First-principles data

formula	symmetry	functional	result
iron tetrapolyvanadate	P2₁/c, No. 14	r²SCAN+U	nearest neighbours (V–O) 1.65 Å; nearest neighbours (Fe–O) 1.95 Å
V₂PaRb₃Te₆	C2/m, No. 12	r²SCAN+rVV10	sizes of spin moments (with spin-orbit coupling, Pa) 0.38 μB; sizes of spin moments (with spin-orbit coupling, V) 2.58 μB; net spin moment (with spin-orbit coupling) 5.97 μB per formula unit